PET-OMat-S (machine-learned potential) gives rhombohedral NiSi4Ti (space group No. 166) a formation energy of -0.34 eV per atom.
N12 gives rhombohedral Cs3CuRb2Sb2 (space group No. 166) (remark: doubtful: it includes the strain energy of another functional's geometry) a formation energy of -0.21 eV per atom.
DFT (LDA) predicts that tetragonal CGa2Ru2Y (space group No. 123) has a formation energy of -0.44 eV per atom.
DFT-HSE06 gives hexagonal PtSiZn2 (space group No. 194) a formation energy of -0.43 eV per atom.